DFT results

DFT (r2SCAN) gives oxygen vacancy (V_O) close to the interface between amorphous Al2O3 and amorphous InGa3Zn2O8 (1.1 Å into the amorphous InGa3Zn2O8 from interface 1, total charge 0, reaction: the O vacancy + H2 → 2 H on its cations) (remark: one path at one site in one model; not checked against measurements) an initial-state energy on the reaction path, measured from the bare neutral site and isolated H2 of 0.40 eV, a saddle-point energy relative to the neutral site and H2 at infinite separation of 0.97 eV and an energy change from the isolated neutral site and gaseous H2 to the final state of -0.47 eV.

PBEsol on HSE06 geometries predicts that the In vacancy paired with Hf replacing In in monoclinic InGaZnO4 in P2/m (Ga and Zn ordered in rows, charge -1, spin 1/2, on the In site with 6 O at a mean 2.19 Å and the In site with 6 O at a mean 2.19 Å, about C1 symmetry, nucleus: Ga with 5 O at 1.87 to 2.17 Å, 4.8 Å from the atom with the most spin) (remark: the isotropic part lacks core polarization) has an isotropic hyperfine parameter a(⁶⁹Ga) of -9.49 MHz and a ⁶⁹Ga anisotropic hyperfine parameter b (A∥ = a + 2b) of 0.41 MHz.

r2SCAN+rVV10 gives the reaction O-H* + hexyne → O-(hexyne·H)* (hexyne = 3-hexyne) on O-terminated TiN(111) with 1 ML O on the sites of the next N layer and H on 1/3 of the O atoms (0.93 nm² of surface per supercell) (remark: its electronic state is in doubt) a q_Bader of the reacting O atom at the transition state of -1.23 e and a q_Bader of the reacting H atom at the transition state of 0.27 e.

HSE06 ΔSCF on r2SCAN+rVV10 geometries predicts that an S atom (in CH3S; bonded to C, and to Zr of the surface; accepting an H bond from O) of reacted MeSH (split into CH3S (on Zr) and H (on O)) on hydroxyl-covered monoclinic ZrO2(-111) with a bridging OH density of 4.5 × 10¹⁴ cm⁻² (surface coverage 0.75 nm⁻²) (remark: its lab check passed, but had no case like this; other products may be lower) has a S 2p3/2 BE (vs. E_vac of the adsorbate-free surface, one-point calibration to experiment) of 166.01 eV.